Simulation summary

compound  symmetry  system  theory  remark  result
GeSi5C6  P3m1  -  GGA-PBE  -  electron band mass 0.46 mₑ
Ga7AlP8  P-4m2  -2.4% biaxial strain in the (001) plane  HSE06@PBE  -  theoretical electronic band gap 1.99 eV
CdHg3S3Se  Amm2  -  PET-MAD-S 1.6 (machine-learned potential)  -  compression modulus 52 GPa
Pt-Au compound PtAu  R-3m  -  r²SCAN  -  density of electronic states g(E) within roughly 0.2 eV on either side of the Fermi level 0.519 states/eV per atom; avg. Fermi velocity v_F 7.029 10⁵ m/s
Ta6AsP5  P-62m  +3% uniaxial strain along [0001]  GGA-PBEsol  -  a 5.609 Å; lattice parameter c 6.948 Å; calculated density 11.54 g/cm3; mean nearest-neighbour distance 2.532 Å; shortest bond length from P to its first coordination sphere 2.518 Å; maximum first-shell bond length around phosphorus 2.557 Å
Pb2AlNbO6  P4/mmm  +2% biaxial strain in the (001) plane, other dimensions held  HSE06@PBE  -  theoretical direct gap E_g,dir 2.499 eV
WAsO5  Pnma  on the lattice of WPO5  GGA-PBE  doubtful  density of electronic states g(E) within roughly 0.4 eV on either side of the Fermi level 0.301 states/eV per atom
Bi2Sb2Te3Se3  -  two-dimensional crystal, +1.6% biaxial strain in its plane  GGA-PBEsol  -  ionisation energy 5.45 eV